Computed values

[r²SCAN] monoclinic Hf1 O6 Sr2 Ta1 (P2₁/c), (110) facet: surface formation energy = 1.16 J/m²
[r²SCAN] orthorhombic Mg2 Mo1 N4 W1 (Pbcm), (010) facet: surface formation energy = 2.69 J/m²
[r²SCAN] monoclinic Ga29 Ho15 Sb1 (Cm), (001) facet: surface formation energy = 0.96 J/m²
[r²SCAN] tetragonal Al1 Re4 V3 (I4/mmm), (104) facet: surface formation energy = 3.45 J/m²
[r²SCAN] orthorhombic B7 Sc2 W5 (Cmcm), (131) facet: surface formation energy = 2.92 J/m²
[r²SCAN] trigonal Fe1 Rh3 Zn2 (P3̄m1), (101̄2) facet: surface formation energy = 2.01 J/m²
[r²SCAN] orthorhombic Ga2 Os1 (Fddd), (001) facet: surface formation energy = 1.97 J/m²
[r²SCAN] cubic Cd3 S4 Zn1 (P4̄3m), (100) facet: surface formation energy = 0.66 J/m²
[r²SCAN] orthorhombic Si2 Ta1 W5 (Pmma), (001) facet: surface formation energy = 1.96 J/m²
[r²SCAN] Ru2TaSn (I4/mmm), (213) surface: surface formation energy = 1.90 J/m²
[r²SCAN+rVV10] tetragonal Ag1 Ca1 Pd6 (P4/mmm), (100) facet: surface formation energy = 1.67 J/m²
[r²SCAN] rhombohedral Fe1 Mn4 V5 (R3̄m), (0001) facet: surface formation energy = 2.58 J/m²